First-principles data

Compound & Symmetry & Case & Method & Remark & Result \\
\hline
SrCoO$_2$ & #31 & - & r²SCAN & - & net spin moment 0.00 μB per atom \\
BaInNb$_2$N$_5$ & #33 & - & r²SCAN & - & calculated bandgap 2.57 eV \\
Ti6Ge5 & Ibam & (101) surface & r²SCAN & - & specific surface energy 1.71 J/m² \\
ilmenite-type NiMnO$_3$ & - & - & r²SCAN+U & - & mean atomic volume 9.5 Å^3/atom \\
Cs$_2$ErGaBr$_6$ & #14 & - & r²SCAN & 4f levels left out & calculated bandgap 3.70 eV \\
Cr3ZnB & P-4m2 & - & r²SCAN & - & net spin moment 0.00 μB per atom \\
Cu4Mn3FeIn8O20 & Pmm2 & element: Mn & PBEsol+U+V & - & mean linear-response U 7.21 eV; average intersite interaction V with the ligands from linear-response theory 1.28 eV; PBEsol+U+V d-orbital weight at the VBM 75 % \\
InWO$_3$ & #15 & - & r²SCAN & - & net spin moment 0.00 μB per atom \\
Ta$_3$Mo$_2$C$_4$ & #164 & - & r²SCAN & - & mean atomic volume 11.6 Å^3/atom \\
Na4MoO4 & Cmcm & - & r²SCAN & - & calculated direct band gap 1.34 eV \\
K$_3$LaBi$_2$Se$_6$ & #12 & light: 520, lifetime: 1, gap: HSE06, bands: semilocal & a photovoltaic cell's simulation (drift-diffusion, with HSE06's gap and AMSET on r²SCAN's bands) & - & PCE under a 520 nm laser 13.5 %; V$_{oc}$ under 520 nm laser irradiation 1.42 V; short-circuit current per unit incident power under 520 nm laser illumination 165 mA/W; FF (laser, λ = 520 nm) 57 % \\
TaVGe2 & Cmmm & - & r²SCAN & - & ρ 10.25 g cm⁻³; signed distance to the hull of all other phases (positive above) 91 meV/atom; energy of cohesion 5.36 eV/atom; density of states at the Fermi level 0.44 per eV per atom \\